Simulation summary

Formula & Symmetry & Case & Theory & Remark & Result \\
\hline
GeH$_2$Cl$_2$ + AlH$_3$ → GeH$_3$Cl + AlH$_2$Cl ligand-exchange transition state in the gas phase & - & singlet reaction channel & ωB97X-D3(BJ) & - & Al-Cl distance (forming bond) 2.23 Å; Al-Cl Mayer bond order (forming bond) 0.75 \\
Ge & - & $\mathrm{Ir_{Ge}}$ center, lowest-energy configuration for each charge state & HSE06 & - & lowest principal value of the elastic dipole (positive if it expands the crystal) (charge 0) -4.5 eV; middle principal value of the elastic dipole (positive if it expands the crystal) (charge 0) -3.6 eV; highest principal value of the elastic dipole (positive if it expands the crystal) (charge 0) 3.3 eV \\
indium zinc oxide (amorphous, 1 In per 2 Zn) & - & O atom (of a hydroxyl; neighbours Zn at 1.99 Å (which has 4 O), Zn at 2.03 Å (4 O), Zn at 2.12 Å (6 O); H at 0.986 Å; 0.99 Å from the defect) at interstitial H (charge +1; as a hydroxyl; nearest metals Zn at 2.3 Å, Zn at 2.4 Å, In at 2.5 Å, Zn at 2.5 Å and Zn at 2.6 Å) & LAK on r²SCAN geometries & such values missed their lab check; a learned potential made the glass & quadrupole coupling C_Q of ¹⁷O -5.45 MHz; field-gradient asymmetry η 0.38 \\
N on O's site with added H near the interface of amorphous Al2O3 on ZnO(11-20) & - & at a depth of 2.3 Å in the ZnO from interface 1 & HSE06 & one site in one model; the passivant doesn't stay bonded at the defect & net spin moment (charge state +1) 1 μB; largest Hirshfeld spin of one atom, on N (charge state +1) 0.75 μB \\
GaAs & F$\bar{4}$3m, No. 216 & aluminum on the gallium sublattice at the As-core 90° Shockley partial dislocation, Burgers vector 1/6⟨112⟩, line along ⟨110⟩, glide plane (111), core structure: glide set, with the double-period reconstruction, one defect per 16.0 Å of line & HSE06 on r²SCAN geometries & not checked against measurements & most stable charge state (at the core, Fermi level at mid-gap) 0.00 e; most stable charge state (in the bulk, Fermi level at mid-gap) 0.00 e; transition level above the bulk valence band (0/-3, at the core) 0.94 eV \\
monoclinic ZrO2 & P21/c & Sc on Zr's site next to interstitial H, charge -1, spin 1/2, about C1 symmetry, nucleus: H with 1 O at 0.98 Å and 1 Sc at 2.27 Å, part of the defect, 2.6 Å from the atom with the most spin & DD-PBE0 on HSE06 geometries & this charge is never the stable one & isotropic ¹H hyperfine coupling a -2.28 MHz; axial ¹H hyperfine coupling b (A∥ = a + 2b) -3.49 MHz; net spin on the atom (in its Voronoi cell) 0.060 electrons \\
(101) face of α-cristobalite (SiO$_2$) bearing 4.9 single silanols (≡Si–OH) per square nanometre & - & reaction O-Zr(NEtMe)3* + H2O + H2O → O-Zr(NEtMe)2(OH)* + HNEtMe + H2O (co-reactant's ligand exchange; following O-H* + Zr(NEtMe)4 → O-Zr(NEtMe)3* + HNEtMe; the grafted Zr is bonded to one O and one OH of the surface), 1.63 nm² surface cell & HSE06-D3(BJ)//r²SCAN+rVV10 & other bonds change too & calculated gap of the thin slab with its surface states (at the transition state) 4.58 eV \\
amorphous InGaZnO4 (cooled at 270 K/ps) & - & mean spectrum of 8 random O atoms, defect-free, quenched sample 6, 1 eV broadening, energy scale calibrated to ZnO's measured peak & r²SCAN with half a core hole & not checked against measurements; a learned potential made the glass & peak cross-section of the O K-edge absorption (1st of 2 peaks) 1.01 Mb; peak cross-section of the O K-edge absorption (2nd of 2 peaks) 0.90 Mb \\
Hf diffusion along the Σ7 (21-30)[0001] symmetric tilt grain boundary in hcp Ru & - & - & r2SCAN & this method missed its lab check & segregation energy from its most stable site in bulk Ru (negative if bound) -1.93 eV \\
baddeleyite-type HfO$_2$ & - & $\mathrm{La_{Hf}}$ center, charge +2, spin 3/2, about C1 symmetry, nucleus: Hf with 7 O at 2.05 to 2.18 Å, 7.86 Å from the atom with the most spin & r²SCAN on HSE06 geometries & a lower, rearranged state exists; the isotropic part lacks core polarization & isotropic ¹⁷⁷Hf hyperfine coupling a -7.95 MHz; axial ¹⁷⁷Hf hyperfine coupling b (A∥ = a + 2b) 0.20 MHz \\
tetragonal (P4mm) PbTiO$_3$(001) sandwiched between short-circuited Pt(001) electrodes & - & 17 cation planes thick, ending in TiO2, fcc Pt strained to fit the film, abrupt single-domain model, with Al in place of all the outermost cations at its top interface, polarized toward the top interface, reached by spontaneous reversal from the opposite polarity & LDA on r²SCAN+rVV10 geometries & the same calculation in HSE06 missed its lab check; carriers spilled into the film in r2SCAN+rVV10, so barriers and fields reflect a pinned band edge, not the interface & electron barrier (interface that the polarization points away from) 0.48 eV; electron barrier (interface that the polarization points toward) -0.14 eV; hole barrier (interface that the polarization points away from) 1.11 eV; hole barrier (interface that the polarization points toward) 1.73 eV \\
bare NiAl(110) surface & - & ordered monolayer of the thiol C2H6S (R-SH → RS* + ½ H2, R = ethyl) & BEEF-vdW on rev-vdW-DF2 geometries & not checked against measurements; a small difference, which magnifies errors & reaction energy per added molecule (on going from 3.46 to 4.33 per nm², negative if favourable) -0.8 eV \\
bixbyite In$_2$O$_3$ & Ia$\bar{3}$, No. 206 & $\mathrm{Pt_{In}}$ center, +1 charge state, on the S$_6$ indium site & PBEsol (partly with r²SCAN force constants) + T-matrix & not checked against measurements; the defect's scattering is probably a little low; a charged defect's resonance can depend on the cell's size & lowest resonant phonon-scattering frequency (sharp or broad, from the scattering phase shifts) 3.7 THz \\
wurtzite GaN & P63mc & Li on Ga's site next to Mn on Ga's site, charge +1, spin 1/2, about Cs symmetry, nucleus: Ga with 4 N at 1.93 to 1.95 Å, 5.19 Å from the atom with the most spin & HSE06 & the ground state is unsure; may not be the lowest state of this charge; may be spin-contaminated; the isotropic part lacks core polarization & principal ⁶⁹Ga hyperfine value (smallest in size) 95.8 MHz; principal ⁶⁹Ga hyperfine value (middle in size) 98.3 MHz; principal ⁶⁹Ga hyperfine value (largest in size) 99.8 MHz \\
Rh(CH$_2$CHCH$_2$)(CO)$_2$ + In(CH$_3$)$_3$ → Rh(CH$_3$)(CO)$_2$ + In(CH$_2$CHCH$_2$)(CH$_3$)$_2$ ligand-exchange transition state in the gas phase & - & singlet reaction channel & ωB97X-D3(BJ) & - & magnitude of the imaginary frequency 100 cm-1; Rh-In distance (additional bond between the two reactants) 2.73 Å; Rh-In Mayer bond order (additional bond between the two reactants) 0.16; total Hirshfeld charge on the first reactant's atoms 0.12 e \\
gas-phase protolysis Ni(EtCp)2 + HI → Ni(EtCp)I + EtCpH & - & EtCpH: 1-ethylcyclopentadiene & transition-state theory with Eckart tunneling on r²SCAN-D4//ωB97X-D3(BJ) & the same calculation in ωB97M-V missed its lab check on rates & log10 of the rate constant in cm³ molecule⁻¹ s⁻¹ (100 °C, high-pressure limit) -17.3; log10 of the rate constant in cm³ molecule⁻¹ s⁻¹ (200 °C, high-pressure limit) -16.7; log10 of the rate constant in cm³ molecule⁻¹ s⁻¹ (300 °C, high-pressure limit) -16.2; log10 of the rate constant in cm³ molecule⁻¹ s⁻¹ (400 °C, high-pressure limit) -15.8 \\
ZnF2(110) & - & ligand transfer F* + Si(CH3)3(NMe2) → NMe2* + SiF(CH3)3, which hands NMe2 to a top Zn atom (originally bonded to 5 F), 1.65 nm² cell & r²SCAN+rVV10 & - & zero-point correction to the activation barrier (from the adsorbed state) -0.02 eV; zero-point correction to the transition-state energy (relative to the separated reactants) -0.03 eV; zero-point correction to the adsorption energy before reaction 0 eV; zero-point correction to the reaction energy (from the separated reactants to the separated products) 0.00 eV \\
PtS$_2$ monolayer supported on a polar α-In$_2$Se$_3$-like Ga$_2$Te$_3$ monolayer & - & 2×2 on √3×√3 R30°, polar layer lattice-matched by strain and polarized away from PtS$_2$, contact on its octahedral side & HSE06 on r²SCAN+rVV10 geometries & not checked against measurements & calculated band gap 0.7 eV \\
asymmetric 104° (2 $\bar{3}$ 5)/($\bar{1}$ 0 $\bar{1}$) GB in MnP-type NiSi with interstitial O & - & site at rank 111 of 156 in descending stability according to a machine-learned interatomic potential, solute atoms per area 0.79 nm⁻² & r2SCAN & not checked against measurements; may depend on the cell's size & segregation energy from its most stable site in bulk NiSi (negative if bound) -0.23 eV \\
SiH$_3$ on the Si-terminated (112) surface of tetragonal MoSi$_2$ bearing 6.5 CH$_3$ species per nm² & - & 1.24 nm² surface supercell & RPBE//rev-vdW-DF2 & the same calculation in rev-vdW-DF2 missed its lab check on clean surfaces; the surface itself rearranges; the layer has a lower arrangement that the search missed; may include a further rebuilding of the surface & formation energy (against SiH4(g) and H2(g)) 0.54 eV; change in adsorption energy from the clean surface (positive if weaker) 1.06 eV \\
zircon-type HfSiO$_4$ & - & $\mathrm{La_{Hf}}$-$\mathrm{V_{O}}$ associate, charge -2, spin 1/2, about Cs symmetry, nucleus: Hf with 7 O at 2.10 to 2.28 Å, with the most spin & HSE06 & hardly checked against measurements for such a metal; the orbital term is left out, and may be large; the isotropic part lacks core polarization & principal ¹⁷⁷Hf hyperfine value (smallest in size) 147 MHz; principal ¹⁷⁷Hf hyperfine value (middle in size) 159 MHz; principal ¹⁷⁷Hf hyperfine value (largest in size) 194 MHz \\
Pd$_2$Si & P$\bar{6}$2m, No. 189 & Cr diffusion via vacancies, occupying the Pd lattice site, associated with a missing Pd atom & PBEsol on r²SCAN geometries & not checked against measurements; activation energies built on it missed their lab check & migration barrier (within the (001) plane) 1.31 eV; upper bound on the migration barrier (in all three dimensions) 1.55 eV; top of the highest hop in which the guest moves (above the lowest guest-vacancy pair) 1.23 eV \\
NiSi2 & Fm-3m & cleavage on the (100) plane, fluorite-type structure, cut between atomic planes 1.35 Å apart, with Si outermost on one side and Ni on the other & r2SCAN & - & rigid separation energy (at a rigid opening of 0.15 Å) 0.114 J/m²; rigid separation energy (at a rigid opening of 0.3 Å) 0.392 J/m²; rigid separation energy (at a rigid opening of 0.45 Å) 0.757 J/m²; rigid separation energy (at a rigid opening of 0.53 Å) 0.969 J/m²; rigid separation energy (at a rigid opening of 0.6 Å) 1.155 J/m²; rigid separation energy (at a rigid opening of 0.8 Å) 1.644 J/m² \\
aqueous-phase hydrolysis of the In-N linkage by H$_3$O⁺ in the In(OH)$_2$(H$_2$O)-NH$_2$ cluster representing InN & - & 3 additional explicit water molecules, 1 M etchant, hydrolysis & r²SCAN-D4/SMD//B3LYP-D4 & this method missed its lab check; includes the metal's uptake of water; the metal may hold too few waters & Gibbs energy of the reactant complex relative to the separated reactants (25 °C) -54.5 kJ/mol \\
reaction Al(Me-amd)(C2H5)2* → Al(Me-amd)(C2H5)* + C2H5* on Al/Cu-terminated η2-CuAl(001) (axes b < c < a) & - & Me-amd: N,N'-dimethylacetamidinate & harmonic transition-state theory on rev-vdW-DF2 & this method missed its lab check on barriers; no saddle was found on the path & log10 of the forward rate constant in s⁻¹ (200 °C) 10.8; log10 of the forward rate constant in s⁻¹ (300 °C) 11.5; log10 of the forward rate constant in s⁻¹ (400 °C) 12.0; log10 of the backward rate constant in s⁻¹ (300 °C, per site at unit coverages) 2.2; log10 of the reaction probability per collision from the gas (300 °C) 0.0 \\
c-BAs & - & $\mathrm{Ti_{B}}$ center, N↑ − N↓ equivalent to 0 μB at q = +1 and 1 μB at q = 0, higher-lying local minimum at q = 0 & HSE06 & it has rearranged away from the named sites & mass-weighted displacement ΔQ between the charge states (+1/0) 2.24 amu^½ Å; largest displacement of an atom between the charge states (+1/0) 0.29 Å \\
HfB$_2$ & P6/mmm, No. 191 & solute Mg atoms, rich limits from the elemental reference phases or the onset of spontaneous vacancy formation, neglecting secondary compound phases & r2SCAN & this method missed its lab check; may not be converged with the cell's size; this route is in doubt & equilibrium activation energy of diffusion by Hf vacancies, from its most stable site (Hf-rich) 10.79 eV; equilibrium activation energy of diffusion by Hf vacancies, from its most stable site (B-rich) 7.58 eV \\
reaction of the HF$_2$⁻ anion with InCl$_2$(H$_2$O)–NHIn(OH)$_2$(H$_2$O) (model compound for InN) that cleaves the In–N linkage in water & - & microsolvated by 3 additional H2O, etchant at 1 M, associative route (new group binds the metal first), not the lowest identified & LC-ωPBE-D3(BJ)/SMD//B3LYP-D4 & this method missed its lab check; the metal has fewer neighbors than in many solids, so may react far more easily than its film; the metal may hold too few waters; ωB97M-V's barriers on metals are below measured ones; forms with a further bridge, which can be much lower, were left out & Gibbs energy barrier at 25 °C (largest rise from the reactants or any minimum reached first) 74.2 kJ/mol \\
gallium zinc oxide (amorphous, 1 Ga per 1 Zn) & - & Ga atom (bonded to 4 O; 3.97 Å from the defect) at interstitial H (charge -1; as a hydroxyl; nearest metals Ga at 2.5 Å, Zn at 2.6 Å, Zn at 2.7 Å, Ga at 2.7 Å and Ga at 3.6 Å) & HSE06 on r²SCAN geometries & such values missed their lab check; a learned potential made the glass; metals trap two of the electrons; includes a lasting rearrangement of the glass & quadrupole coupling C_Q of ⁷¹Ga -8.8 MHz \\
BN & F-43m & recoiling N atom, bonded to 4 B, 184-atom cell at 0 K, kicked along [-0.2 -1 -0.57], 29° from pointing at a bonded neighbour, on a line that passes 0.8 Å from the B atom 1.4 Å ahead, one trajectory after a recoil of 35.7 eV & HSE06 on r²SCAN geometries & not checked against measurements & potential energy over the perfect crystal's (at the trajectory's highest frame) 29.78 eV \\
AlCl3 adsorbed on Al/Rh-terminated RhAl(110) precovered with 3.0 CH2CHCH2 per nm² & - & 1.01 nm² cell & r²SCAN+rVV10//rev-vdW-DF2 & the same calculation in rev-vdW-DF2 missed its lab check on clean surfaces & adsorption energy (negative if bound) -2.56 eV \\
CH$_3$CH$_2$CH$_2$CH$_2$ adsorbed on the Al/Ru termination of RuAl(110) & - & - & RPBE//rev-vdW-DF2 & the same calculation in rev-vdW-DF2 missed its lab check & formation energy (against CH4(g) and H2(g)) 3.27 eV \\